First-principles data

With PET-MAD-S 1.6 (machine-learned potential), we obtain for Sn₅C₄Ge (space group I4̄, No. 82) a lowest optical-branch frequency at the BZ center (negative for an imaginary mode) of 97.91 cm^-1, an average κL at 300 K of 33.05 W/m-K, a κL (⊥ c, 300 K) of 33.64 W/m-K, a c-axis lattice thermal conductivity at 300 K of 31.86 W/m-K and a mean κ_lat of the monoisotopic crystal at T = 300 K of 37.37 W/m-K. Calculations on TlMoOCl₄ (space group C2, No. 5) (ε_biax = +0.75% in the (100) plane) with r2SCAN+rVV10 yield a lowest optical-branch frequency at the BZ center (negative for an imaginary mode) of 32.87 cm^-1.